Computed values

Zr2CoIrSb2 (Pm); DFT (r2SCAN); electron density of states mass 2.7 m_e; effective density of conduction states at 300 K 1.1e+20 per cm³; distance to the next conduction band 0.23 eV; hole mass 1.0 m_e; hole density of states mass 1.8 m_e; effective density of valence states at 300 K 5.8e+19 per cm³
Cu2CsICl2 (No. 11); r2SCAN+rVV10; electron density of states mass 0.42 m_e; effective density of conduction states at 300 K 6.7e+18 per cm³; distance to the next conduction band 0.98 eV; hole mass 4.3 m_e; hole density of states mass 4.4 m_e; effective density of valence states at 300 K 2.3e+20 per cm³
PaGaNaCl6 (No. 163); r2SCAN+rVV10; electron density of states mass 15 m_e; effective density of conduction states at 300 K 1.5e+21 per cm³; distance to the next conduction band of its spin 0.00 eV; distance to the conduction bottom of the other spin 0.34 eV; hole density of states mass 23 m_e; effective density of valence states at 300 K 2.8e+21 per cm³
MgAgTlF6 (No. 102); DFT (r2SCAN); electron density of states mass 0.59 m_e; effective density of conduction states at 300 K 1.1e+19 per cm³; distance to the next conduction band 1.03 eV; hole mass 4.6 m_e; hole density of states mass 18 m_e; effective density of valence states at 300 K 1.9e+21 per cm³
OsCa2O6 (No. 136); DFT (r2SCAN); electron density of states mass 1.7 m_e; effective density of conduction states at 300 K 5.5e+19 per cm³; distance to the next conduction band 0.15 eV; hole mass 3.1 m_e; hole density of states mass 3.1 m_e; effective density of valence states at 300 K 1.3e+20 per cm³
Cr2Na2AsS6 (No. 12); DFT (r2SCAN); electron density of states mass 2.0 m_e; effective density of conduction states at 300 K 7.2e+19 per cm³; distance to the next conduction band of its spin 1.09 eV; distance to the conduction bottom of the other spin 1.46 eV; hole mass 1.2 m_e; hole density of states mass 3.4 m_e
CrK4O4 (No. 2); r2SCAN+U; electron density of states mass 0.76 m_e; effective density of conduction states at 300 K 1.7e+19 per cm³; distance to the next conduction band of its spin 0.51 eV; distance to the conduction bottom of the other spin 0.05 eV; hole mass 12 m_e; hole density of states mass 8.4 m_e
elpasolite-type N2H8NaGaF6; DFT (r2SCAN); electron density of states mass 0.55 m_e; effective density of conduction states at 300 K 1e+19 per cm³; distance to the next conduction band 3.68 eV; hole mass 7.7 m_e; hole density of states mass 23 m_e; effective density of valence states at 300 K 2.7e+21 per cm³
Ca3N2 (No. 164); DFT (r2SCAN); electron density of states mass 1.9 m_e; effective density of conduction states at 300 K 6.5e+19 per cm³; distance to the next conduction band 1.58 eV; hole mass 2.4 m_e; hole density of states mass 6.8 m_e; effective density of valence states at 300 K 4.5e+20 per cm³
Fe2O7C2 (No. 15); r2SCAN+U+rVV10; electron density of states mass 21 m_e; effective density of conduction states at 300 K 2.5e+21 per cm³; distance to the next conduction band of its spin 0.00 eV; hole mass 6.7 m_e; hole density of states mass 13 m_e; effective density of valence states at 300 K 1.2e+21 per cm³
PaIn3F8 (No. 221); DFT (r2SCAN); electron density of states mass 1.6 m_e; effective density of conduction states at 300 K 5e+19 per cm³; distance to the next conduction band 0.08 eV; hole mass 6.7 m_e; hole density of states mass 14 m_e; effective density of valence states at 300 K 1.3e+21 per cm³
ZnTlKBr4 (No. 11); r2SCAN+rVV10; electron density of states mass 1.2 m_e; effective density of conduction states at 300 K 3.2e+19 per cm³; distance to the next conduction band 0.31 eV; hole mass 1.9 m_e; hole density of states mass 3.0 m_e; effective density of valence states at 300 K 1.3e+20 per cm³
KHTeO3 (No. 2); DFT (r2SCAN); electron density of states mass 1.2 m_e; effective density of conduction states at 300 K 3.3e+19 per cm³; distance to the next conduction band 0.74 eV; hole mass 2.9 m_e; hole density of states mass 4.0 m_e; effective density of valence states at 300 K 2e+20 per cm³
PdCuLi2F6 (No. 1); DFT (r2SCAN); electron density of states mass 11 m_e; effective density of conduction states at 300 K 8.8e+20 per cm³; distance to the next conduction band of its spin 0.38 eV; hole mass 7.8 m_e; hole density of states mass 7.3 m_e; effective density of valence states at 300 K 5e+20 per cm³
K3SeF7 (P4/mbm); DFT (r2SCAN); electron density of states mass 6.5 m_e; effective density of conduction states at 300 K 4.2e+20 per cm³; distance to the next conduction band 0.00 eV; hole mass 7.7 m_e; hole density of states mass 10 m_e; effective density of valence states at 300 K 8e+20 per cm³
CrIn2F6 (No. 2); r2SCAN+U; electron density of states mass 1.7 m_e; effective density of conduction states at 300 K 5.4e+19 per cm³; distance to the next conduction band of its spin 0.84 eV; hole mass 13 m_e; hole density of states mass 11 m_e; effective density of valence states at 300 K 9.1e+20 per cm³